r2SCAN+U run on KV(SO4)2 (R-3) finished: magnetic moment = 0.17 μB per atom
r²SCAN run on tetragonal FeNi6Al (P4/mmm, #123) finished: magnetic moment = 0.79 μB per atom